Computed values

Task: estimate the r2SCAN result for Re (P63/mmc) (in shear on (0001) along [2-1-10], other stresses relaxed) (remark: in r2SCAN the structure is unstable, or nearly so, even before it's strained).
Answer: Re–Re distance for the most elongated Re–Re neighbor pair under 13% shear strain 2.914 Å, Re–Re distance for the most elongated Re–Re neighbor pair under 14% shear strain 2.929 Å and Re–Re distance for the most elongated Re–Re neighbor pair under 17.5% shear strain 2.986 Å

Q: What does r2SCAN give for an O atom (bonded to 3 In and 1 Ga; 2.81 Å from the defect) at an O vacancy (charge +2; the missing O was bonded to 2 In and 1 Ga; nearest metals Ga at 2.1 Å, In at 2.4 Å, In at 2.4 Å, In at 3.5 Å and Ga at 3.7 Å) in amorphous In-Ga-Zn oxide (In:Ga:Zn = 3:2:1) (remark: such values missed their lab check; a learned potential made the glass; the sign means little, as η is near 1)?
A: The ¹⁷O quadrupole coupling constant (C_Q) is 2.41 MHz and the quadrupole asymmetry parameter η is 0.99.

Task: estimate the ωB97M-V//r2SCAN+rVV10 result for N2 adsorbed on hydroxylated β-Ga2O3(010), with 5.8 terminal OH and 5.8 bridging OH per nm² (coverage 0.73 per nm², intact) (remark: not checked against measurements).
Answer: adsorption energy, negative when adsorption is favourable -0.20 eV

Task: estimate the ωB97M-V/C-PCM//B3LYP-D4 result for aqueous-phase B–O bond scission by H2O, assisted by NH<sub>3</sub>, in the BF<sub>2</sub>–OSi(OH)<sub>3</sub> cluster model of borosilicate glass (3 further explicit waters, etchant at 1 mol/L, associative path) (remark: this method missed its lab check; no saddle was found, so a constrained structure stands in for it).
Answer: G<sub>rel</sub> of the 3rd TS (B-O bond-breaking step, T = 25 °C, zero at isolated reactants) 7.9 kJ/mol